When the point defect N$_{\mathrm{Ga}}^{0}$ in ordered Sc$_{0.5}$Ga$_{0.5}$N in #59 (32-atom host supercell, chemical potentials taken from the elemental phases) is calculated with DFT-PBEsol (remark: doubtful: it includes the strain energy of another functional's geometry), the formation energy is 4.89 eV.

We ran DFT (LDA) on the point defect Ba$_{\mathrm{Sr}}^{0}$ in Pt$_2$SrBaAs$_2$ in #164 (24-atom host supercell, chemical potentials taken from the elemental phases) (remark: doubtful: it includes the strain energy of another functional's geometry) and found that its formation energy is 0.08 eV.

We ran AM05 on the point defect O$_{\mathrm{i}}^{0}$ in BST50 in #38 (30-atom host supercell, chemical potentials taken from the elemental phases) (remark: doubtful: it includes the strain energy of another functional's geometry) and found that its formation energy is 1.34 eV.

When the point defect C$_{\mathrm{i}}^{0}$ in hexagonal close-packed yttrium (36-atom host supercell, chemical potentials taken from the elemental phases) is calculated with DFT-PBEsol, the formation energy is -0.53 eV.

When a neutral Si-on-Sn antisite in SiSn in P3m1 (36-atom cell, Si-rich) is calculated with DFT (LDA) (remark: doubtful: it includes the strain energy of another functional's geometry), the formation energy is 0.61 eV.

We ran PET-OMat-S (machine-learned potential) on the point defect Al$_{\mathrm{Pt}}^{0}$ in Al$_2$PtRh in #123 (-2.25% biaxial (001) strain, 32-atom supercell, elemental reference states) and found that its formation energy is 1.62 eV.

We ran SevenNet-0 (machine-learned potential) on the point defect V$_{\mathrm{Na}}^{0}$ (site 1 of 2) in ordered K$_{0.2}$Na$_{0.8}$Cl in #71 (30-atom host supercell, chemical potentials taken from the elemental phases) and found that its formation energy is 3.27 eV.

We ran DFT-r2SCAN on the point defect V$_{\mathrm{N}}^{0}$ (site 3 of 5) in In$_6$N$_5$P in #156 (36-atom host supercell, chemical potentials taken from the elemental phases) and found that its formation energy is 1.37 eV.

When the point defect S$_{\mathrm{Mo}}^{0}$ (next to 6 S) in MoWS$_3$Se in #156 (36-atom host supercell, chemical potentials taken from the elemental phases) is calculated with PET-OMat-S+D3(BJ) (machine-learned potential), the formation energy is 5.39 eV.

We ran DFT-r2SCAN on the point defect V$_{\mathrm{Ge}}^{0}$ (9-fold site) in Ta$_5$Ge$_3$ in #69 (tantalum-rich, 32 atoms/cell) (remark: doubtful: it includes the strain energy of another functional's geometry) and found that its formation energy is 0.82 eV.

We ran DFT (LDA) on the point defect V$_{\mathrm{Mo}}^{0}$ in Mo$_3$KSe$_3$ in #176 (28-atom host supercell, chemical potentials taken from the elemental phases) (remark: doubtful) and found that its formation energy is 2.22 eV.

When the point defect Sn$_{\mathrm{Ge}}^{0}$ (next to 1 S and 5 Se) in SnGeSSe$_3$ in #6 (24-atom host supercell, chemical potentials taken from the elemental phases) is calculated with PBEsol+D3 (remark: doubtful: it includes the strain energy of another functional's geometry), the formation energy is -0.67 eV.